Calculated properties

MnFeB2 (space group Amm2), (010) surface, 4.3 Å film / DFT-HSE06 / work function φ 4.4 eV
SrAg2Al2 (space group P4/nmm, #129), (110) facet, d_slab = 4.4 Å / r2SCAN+SOC / work function φ 3.4 eV
BaBi3 (space group Pm-3m), (111) surface, 11.7 Å film / DFT-PBEsol / work function φ 3.3 eV
RuRh3 (space group Pm-3m, #221), (311) facet, d_slab = 9.1 Å / DFT-r2SCAN / work function φ 4.8 eV
zircon-type EuCrO4, (110) facet, d_slab = 7.7 Å / DFT-PBEsol / work function φ 4.7 eV
InAuAs2 (space group C2/m, #12), (010) facet, d_slab = 5.5 Å / rMS-RPBEl / work function φ 3.7 eV
MgZr2Mo (space group P4/mmm, #123), (110) facet, d_slab = 4.8 Å / mBEEF / work function φ 3.8 eV
PtCu3Zn (space group C2/m, #12), (001) facet, d_slab = 16.5 Å / DFT-PBEsol / work function φ 4.3 eV